HSE06 run on Ca₆Si₂SO [C2/m] (remark: doubtful: it includes the strain energy of another functional's geometry) finished: ΔE_mix vs. Imma Ca₃SiO and Imma Ca₃SiS = 37.53 meV atom⁻¹